First-principles data

Task: estimate the DFT (r2SCAN) result for orthorhombic Na3NbS2Se2 [Cmm2].
Answer: CBM effective mass 2.33 m₀

Q: What does DFT (r2SCAN) give for SrPbTeO6 [P312]?
A: The CBM effective mass is 0.44 m₀.

Q: What does DFT (r2SCAN) give for tetragonal Cu2InGaS4 [I-42m] (at 6 GPa)?
A: The CBM effective mass is 0.15 m₀.

Q: What does DFT (PBEsol) give for tetragonal Pb4ZnSeTe4 [I4/mmm] (remark: doubtful: the gap is so narrow that the bands may be inverted)?
A: The CBM effective mass is 0.21 m₀.

Task: estimate the DFT (PBEsol) result for B2 CsBr (under biaxial strain of -2.4% in the (110) plane, other dimensions fixed).
Answer: CBM effective mass 0.30 m₀

Task: estimate the DFT (r2SCAN) result for triclinic CuV2O6 [P-1] (ε = +2% along [001], all other strain components zero) (remark: doubtful).
Answer: CBM effective mass 3.68 m₀

Q: What does rVV10 give for monoclinic GeH3BCl5PSi [P21/m] (at 1 GPa)?
A: The CBM effective mass is 1.82 m₀.

Q: What does TASK give for B5AlN4P2 [R3]?
A: The CBM effective mass is 0.63 m₀.

Q: What does rVV10 give for monoclinic C7H3IN4 [P21] (at 4.5 GPa) (remark: doubtful)?
A: The CBM effective mass is 2.72 m₀.

Q: What does SOGGA11 give for monoclinic C12H8AgN5O3 [C2] (at 3 GPa)?
A: The CBM effective mass is 2.49 m₀.

Task: estimate the DFT (PBEsol) result for Cd3Zn4SSe6 [Cm] (+1.5% uniaxial strain along [010]).
Answer: CBM effective mass 0.08 m₀

In the lab, unstrained ZnO (hexagonal (C6v), P63mc) shows an electron mass of 0.28 m_e (single crystal).
Q: What does r2SCAN+D3(BJ) give for trigonal ZnO [P3m1] (+1.2% biaxial strain parallel to (0001))?
A: The CBM effective mass is 0.18 m₀.

Task: estimate the HSE06+D3 result for β-PbO [Pbcm] (at 2 GPa).
Answer: CBM effective mass 0.31 m₀

Task: estimate the DFT (LDA) result for orthorhombic AgHS [Aem2].
Answer: CBM effective mass 0.45 m₀

Q: What does DFT (r2SCAN) give for rhombohedral Mg5ZnSSe5 [R3]?
A: The CBM effective mass is 0.21 m₀.

Task: estimate the DFT (PBEsol) result for rhombohedral PbCd4S5 [R3m].
Answer: CBM effective mass 0.22 m₀

Q: What does TPSS give for tetragonal Pb2MoWO8 [I-4]?
A: The CBM effective mass is 1.09 m₀.

Q: What does DFT (r2SCAN) give for tetragonal NaLaSi2O6 [P4/mmm]?
A: The CBM effective mass is 0.37 m₀.

Task: estimate the DFT (r2SCAN) result for rhombohedral Rh4As4Te3Se [R3].
Answer: CBM effective mass 0.41 m₀

Q: What does SCAN+rVV10 give for monoclinic BaZrHf2O7 [C2] (remark: doubtful)?
A: The CBM effective mass is 1.48 m₀.

Q: What does LDA+U give for rhombohedral LaHI2 [R3m] (remark: doubtful)?
A: The CBM effective mass is 1.69 m₀.

Q: What does HSE06+D3(BJ) give for triclinic C10H8N2S [P-1] (at 1.5 GPa)?
A: The CBM effective mass is 2.39 m₀.

Q: What does hybrid DFT (HSE06) give for monoclinic Ba2HfSe4 [P21/m] ([100]–[010] shear strain: +2.25%)?
A: The CBM effective mass is 0.61 m₀.

Task: estimate the DFT (r2SCAN) result for AgAuZnSiS4 [I-4].
Answer: CBM effective mass 0.20 m₀

Task: estimate the SCAN result for dimorphite (As4S3) [Pnma] (-0.5% biaxial strain in the (001) plane).
Answer: CBM effective mass 1.08 m₀

Task: estimate the DFT (PBEsol) result for monoclinic SnGe3O8 [C2/m] (+2% uniaxial strain parallel to [100]).
Answer: CBM effective mass 0.21 m₀

Q: What does r2SCAN+D3(BJ) give for orthorhombic InAlS2Se [Cmc21] (-1.5% biaxial strain parallel to (010))?
A: The CBM effective mass is 0.32 m₀.

Task: estimate the HSE06+D3(BJ) result for monoclinic C2H9N4Se4P [Cc].
Answer: CBM effective mass 1.45 m₀

Q: What does AM05 give for triclinic CaGe2O5?
A: The CBM effective mass is 0.34 m₀.

Q: What does r2SCAN+D3(BJ) give for C18H10Cl2P2 [P21/c]?
A: The CBM effective mass is 2.88 m₀.

Q: What does DFT (r2SCAN) give for monoclinic Ga2S3 [Cc] ([001]–[010] shear strain: +3.38%)?
A: The CBM effective mass is 0.28 m₀.

Task: estimate the r2SCAN+D3(BJ) result for C28H32HgO9 [C2].
Answer: CBM effective mass 3.54 m₀